Calculated properties

With DFT-PBEsol, we obtain for an AsBaMn2P(1 0 0) slab (I4mm) (t_film = 5.7 Å) a work function of 3.42 eV.